Computed values

When the gas-phase reaction TiBr4 + HCl → TiBr3Cl + HBr is calculated with CCSD(T)//ωB97X-D3(BJ) (remark: the same calculation in ωB97M-V missed its lab check on transition metals' reaction enthalpies), the ΔH_rxn at 298 K is 3.9 kJ/mol.
When the gas-phase reaction BH3 + H2O → BH2(OH) + H2 is calculated with CCSD(T)//PBE0-D3(BJ), the enthalpy of reaction at 298 K is -132.6 kJ/mol.
When the gas-phase reaction Ir(acac)(cod) → Ir(CH3)(cod) + CH3C(O)CHCO (acac: acetylacetonate, cod: 1,5-cyclooctadiene) is calculated with RPBE//PBE0-D3(BJ) (remark: not checked against measurements), the enthalpy of reaction at 298 K is 228.3 kJ/mol.
When the gas-phase reaction Si(CH3)2(N(CH3)2)2 + SiCl(OSiH3)3 → SiCl(CH3)2(N(CH3)2) + Si(OSiH3)3(N(CH3)2) (second reactant: a molecular model of a chloride; surface modeled: silica) is calculated with ωB97M-V//ωB97X-D3(BJ) (remark: not checked against measurements), the ΔH_rxn at 298 K is -26.8 kJ/mol, the molar Gibbs energy change on reaction at 100 °C and a pressure of 1 bar is -24.8 kJ/mol, the molar Gibbs energy change on reaction at 200 °C and a pressure of 1 bar is -24.8 kJ/mol, the molar Gibbs energy change on reaction at 300 °C and a pressure of 1 bar is -24.9 kJ/mol and the molar Gibbs energy change on reaction at 400 °C and a pressure of 1 bar is -25.0 kJ/mol.
When the gas-phase abstraction Co(tmeda)Cl2 + H → Co(CH3N(CH3)CH2CHN(CH3)CH3)Cl2 + H2 (tmeda: tetramethylethylenediamine) is calculated with PW6B95-D3(BJ)//ωB97X-D3(BJ) (remark: the same calculation in ωB97M-V missed its lab check on transition metals' reaction enthalpies; spin-contaminated), the ΔH_rxn at 298 K is -58.3 kJ/mol.
When the gas-phase reaction Al(CH3CH(CH2)CH3)2(acac) → Al(CH3CH(CH2)CH3)(acac) + CH3CH(CH2)CH3 (acac: acetylacetonate) is calculated with PBE0-D3(BJ) (remark: not checked against measurements), the enthalpy of reaction at 298 K is 299.2 kJ/mol and the entropy of reaction at 298 K and 1 bar is 210 J/(mol K).
When the gas-phase reaction Se(NHtBu)2 → Se(NH2)(NHtBu) + Me2C=CH2 is calculated with r2SCAN-D4//PBE0-D3(BJ) (remark: not checked against measurements), the enthalpy of reaction at 298 K is 72.1 kJ/mol.
We ran optB88-vdW//PBE0-D3(BJ) on the gas-phase reaction AlH2(hfac) → Al(hfac) + H2 (hfac: hexafluoroacetylacetonate) (remark: not checked against measurements) and found that its enthalpy of reaction at 298 K is 118.1 kJ/mol.
We ran ωB97M-V//PBE0-D3(BJ) on the gas-phase reaction VEt4 + NH3 → VEt3(NH2) + C2H6 (remark: not checked against measurements) and found that its enthalpy of reaction at 298 K is -109.7 kJ/mol, its Gibbs free energy of reaction at 298 K and 1 bar is -113 kJ/mol, its Gibbs free energy of reaction at 500 K and 1 bar is -116 kJ/mol and its Gibbs free energy of reaction at 700 K and 1 bar is -119 kJ/mol.
When the gas-phase reaction Al(C2H5)2I → Al(C2H5)(CH2)I + CH3 is calculated with r2SCAN+rVV10//PBE0-D3(BJ) (remark: not checked against measurements), the enthalpy of reaction at 298 K is 314.4 kJ/mol.
We ran CCSD(T)//PBE0-D3(BJ) on the gas-phase reaction Ti(N(CH3)2)4 → Ti(N(CH3)2)3 + N(CH3)2 (remark: not checked against measurements) and found that its enthalpy of reaction at 298 K is 350.7 kJ/mol.
When the gas-phase reaction cyclo[C(CH3)CH2CH2CHCHCH] → cyclo[C(CH3)CH2CHCHCHCH] + H is calculated with RPBE//PBE0-D3(BJ), the enthalpy of reaction at 298 K is 279.3 kJ/mol.